Hf3Cu4Ge2 (P-62m) was studied in DFT (r2SCAN), where its shear modulus equals 82 GPa and its Young's modulus equals 208 GPa. Ti4NbOs2Cu (P4/mmm) was studied in DFT (r2SCAN), where its magnetic moment equals 0.00 μB per atom.